Calculated properties

| compound | space group | method | result |
|---|---|---|---|
| Na2GeBr2Cl2 | Cmmm | r2SCAN | directionally averaged hole effective mass (harmonic mean) 1.175 m₀; highest zone-center phonon frequency of the computed cell 210.7 cm^-1 |
| InAl5Sb6 | P3m1 | PBEsol | minimum optical phonon frequency ω_min at the Γ point (imaginary modes negative) 26.85 cm^-1 |